Computed values

[r²SCAN+rVV10] zero-bias MIM junction of FE ZrO2(001) (Pca2_1) with Mo(110) on both sides, 8 cation planes thick, bcc Mo strained to fit the film, abrupt single-domain model, polarization counted from cubic fluorite, with 1/2 N added for each outermost cation at its top interface, polarized toward the top interface, at the interface that the polarization points toward (remark: not checked against measurements; the film reconstructed here): 2D density of N(film)···Mo(electrode) close contacts = 11.3 per nm², minimum distance between N in the film and Mo in the electrode = 2.02 Å, average N–Mo contact length (N in the film, Mo in the electrode) = 2.11 Å, 2D density of O(film)···Mo(electrode) close contacts = 13.8 per nm², minimum distance between O in the film and Mo in the electrode = 2.13 Å, average O–Mo contact length (O in the film, Mo in the electrode) = 2.25 Å